{"compound": "Ru7Cu", "space_group": "No. 123", "method": "vdW-DF", "remark": "doubtful: it includes the strain energy of another functional's geometry", "E_form [eV atom⁻¹]": 0.57}
{"compound": "NbMo2S3Se3", "space_group": "No. 156", "method": "PBE+rVV10L", "remark": "doubtful: it includes the strain energy of another functional's geometry", "E_form [eV atom⁻¹]": -0.86}
{"compound": "AsP4TaO10", "space_group": "Pc", "method": "r2SCAN", "E_form [eV atom⁻¹]": -1.77}
{"compound": "DyBi2O4Br", "space_group": "No. 123", "method": "PBE", "E_form [eV atom⁻¹]": -1.95}
{"compound": "Hf3TiSe8", "space_group": "No. 12", "method": "TPSS", "remark": "doubtful: it includes the strain energy of another functional's geometry", "E_form [eV atom⁻¹]": -1.16}
{"compound": "Mg5Al", "space_group": "No. 10", "method": "PBEsol", "E_form [eV atom⁻¹]": 0.02}
{"compound": "SrAg2O2", "space_group": "I41/amd", "method": "PBEsol", "E_form [eV atom⁻¹]": -1.17}
{"compound": "SrHfNi2Sb2", "space_group": "No. 160", "method": "MS2", "remark": "doubtful: it includes the strain energy of another functional's geometry", "E_form [eV atom⁻¹]": -0.64}
{"compound": "TiNbCN", "space_group": "No. 160", "method": "LDA", "remark": "doubtful: it includes the strain energy of another functional's geometry", "E_form [eV atom⁻¹]": -1.32}
{"compound": "cubic Mo4GaS8", "method": "PBE", "remark": "doubtful: it includes the strain energy of another functional's geometry", "E_form [eV atom⁻¹]": -0.83}
{"compound": "Mn2PtPdNi4", "space_group": "No. 47", "method": "PBE", "E_form [eV atom⁻¹]": -0.18}
{"compound": "Ag2CuSn", "space_group": "No. 25", "method": "RPBE", "E_form [eV atom⁻¹]": 0.06}
{"compound": "PbSc2B2O7", "space_group": "No. 155", "method": "PBE", "E_form [eV atom⁻¹]": -2.61}
{"compound": "SiO2", "space_group": "No. 119", "method": "SevenNet-l3i5 (machine-learned potential)", "E_form [eV atom⁻¹]": -2.77, "observed": "SiO2 (amorphous, glass): formation enthalpy -903.49 kJ/mol"}
{"compound": "Pb3C2Ge", "space_group": "I-4m2", "method": "PET-MAD-S 1.6 (machine-learned potential)", "E_form [eV atom⁻¹]": 0.72}
{"compound": "TiWCu2", "space_group": "No. 123", "method": "PBEsol", "E_form [eV atom⁻¹]": 0.16}